We ran DFT (PBEsol) on Y3TiO6 (space group #146) (remark: doubtful: the average over energy may be far from the value at the Fermi level itself, and can even change the other way) and found that its spin polarization around the Fermi energy is 89.59 %. We ran DFT (PBE) on Pd on the Ir site in double perovskite Ba2CaIrO6 (substitution level 1/4) (remark: not the ground state) and found that its spin polarization around the Fermi energy is 25.71 %. We ran DFT (PBEsol) on a neutral Fe vacancy (4-fold site) in Fe5ZnO8 (space group F-43m) (28-atom cell) and found that its spin polarization around the Fermi energy is -58.95 %, its M_tot per cell is 13 μ_B and its max. atomic spin moment ms is 3.386 μ_B. When Pb on the Ge site (site 1 of 2) in Mn6Ni16Ge7 (space group #225) (substitution level 1/7) is calculated with DFT (PBEsol) (remark: doubtful: the average over energy may be far from the value at the Fermi level itself, and can even change the other way), the spin polarization around the Fermi energy is -12.79 %. We ran DFT (PBEsol) on Fe5Co2 (110) (space group #12) (3.8 Å thin film) and found that its spin polarization around the Fermi energy is -65.38 % and its max. atomic spin moment ms is 2.749 μ_B. We ran DFT (PBE) on the (111) surface of L12 FeNi3 (space group Pm-3m) (6.0 Å film) (remark: doubtful) and found that its spin polarization around the Fermi energy is -60.61 %. We ran r2SCAN+D3(BJ)-ATM on the (0001) surface of corundum V2O3 (space group R-3c) (4.7 Å film) (remark: doubtful: the result may owe much to the strain of another method's geometry) and found that its spin polarization around the Fermi energy is 100 % and its max. atomic spin moment ms is 1.438 μ_B. When RuCo5 (100) (space group #12) (12.2 Å thin film) is calculated with DFT (PBEsol), the spin polarization around the Fermi energy is -21.05 % and the max. atomic spin moment ms is 1.745 μ_B. When CoCu (11-20) (space group #187) (4.9 Å thin film) is calculated with DFT (PBEsol) (remark: doubtful), the spin polarization around the Fermi energy is -65.28 %. We ran vdW-DF-C09 on Ni on the Co site in MnCo2Ge (space group #225) (25% Ni doping) (remark: doubtful: the average over energy may be far from the value at the Fermi level itself, and can even change the other way) and found that its spin polarization around the Fermi energy is 1.72 %. We ran WC on LiGd3Ag4 (space group #229) and found that its spin polarization around the Fermi energy is -44.41 % and its max. atomic spin moment ms is 7.055 μ_B. When VGeO4 (100) (space group #65) (12.7 Å thin film) is calculated with DFT (PBEsol) (remark: doubtful), the spin polarization around the Fermi energy is 77.06 %. When L10 NiFe (110) (7.0 Å thin film) is calculated with DFT (PBEsol) (remark: doubtful), the spin polarization around the Fermi energy is -65.12 %. We ran DFT (PBEsol) on L10 CoNi (110) (10.3 Å thin film) (remark: doubtful) and found that its spin polarization around the Fermi energy is -81.79 %. We ran DFT (PBEsol) on Co3Fe (111) (space group #221) (6.0 Å thin film) and found that its spin polarization around the Fermi energy is -53.93 % and its max. atomic spin moment ms is 2.718 μ_B. When P on the Te site (site 1 of 3) in MoVSeTe3 (space group #156) (substitution level 1/12) is calculated with rev-vdW-DF2, the spin polarization around the Fermi energy is -15.90 %, the M_tot per cell is 3.2 μ_B and the max. atomic spin moment ms is 0.796 μ_B.